Calculated properties

Formula; Symmetry; Case; Theory; Remark; Result
cleavage of hydrogen from surface-bound SiH2F, with SiHF and H both staying adsorbed, on Mo5Si3(110) terminated by silicon; -; -; RPBE//rev-vdW-DF2; the barrier may be too low, as DFT didn't follow the whole path; activation barrier from the adsorbed reactant 0.59 eV
shorted metal-ferroelectric-metal structure of Pca2_1 Hf0.5Zr0.5O2(001) with W(110) as top and bottom electrodes; -; 8 cation planes thick, ordered alloy, bcc W strained to fit the film, abrupt single-domain model, polarization counted from cubic fluorite, with 1 O removed for each outermost cation at its top interface, at the top electrode; LDA on r2SCAN+rVV10 geometries; "the same calculation in r2SCAN+rVV10 missed its lab check; includes any change in the interface's bonding"; change in the electron barrier on polarization switching (pointing away from the electrode minus toward it) 0.86 eV
clean Ru(0001); -; "reaction Ru(EtCp)2 → C14H17Ru* + H* (by C-H scission; Ru(EtCp)2 = bis(ethylcyclopentadienyl)ruthenium) at a full inhibitor layer of ethanethiol (bound by EtSH → C2H5S* + ½ H2; 6.3 per nm²), slab cell with a surface area of 1.57 nm²"; optB88-vdW//r2SCAN+rVV10; not checked against measurements; reaction energy (from the separated reactants to the adsorbed products) 1.62 eV
Li2PtH2; Immm; r2SCAN structure, axes a < b < c; r2SCAN + SOC; -; ballistic conductance per area (across the (111) plane) 0.350 ×10¹⁵ S/m²
a 5-atom Sn cluster on monolayer WSe2; -; unreacted with the surface; rev-vdW-DF2; the same calculation in r2SCAN+rVV10 missed its lab check; energy of the heaped or upright form less the flat-lying form -0.84 eV
amorphous indium gallium zinc oxide with an atomic ratio of In:Ga:Zn = 2:1:2; -; "O atom (bonded to 3 In and 1 Zn; 2.66 Å from the defect) at an O vacancy (charge 0; the missing O was bonded to 3 In and 1 Ga; nearest metals Ga at 1.6 Å, In at 1.9 Å, In at 2.4 Å, In at 2.4 Å and Ga at 3.5 Å)"; LAK on r2SCAN geometries; "such values missed their lab check; a learned potential made the glass"; quadrupole coupling C_Q of ¹⁷O -1.80 MHz
bare Cu(111); -; ordered monolayer of the amine C4H11N (R-NH2 → RNH2*, R = butyl); optB88-vdW on rev-vdW-DF2 geometries; "not checked against measurements; a small difference, which magnifies errors"; reaction energy per added molecule (on going from 3.64 to 4.55 per nm², negative if favourable) -0.8 eV
gaseous Mo(SiH2Cl)Cl4; -; -; ωB97M-V//ωB97X-D3(BJ); -; ground-state spin multiplicity 2